We ran LDA on Cs$_5$NaH$_4$F$_2$ [Cmmm, No. 65] (remark: doubtful: the cell and its end members may not have kept one structure) and found that its energy of mixing from Cs3H2F and Na3H2F in the I4/mmm structure is 54.19 meV/atom.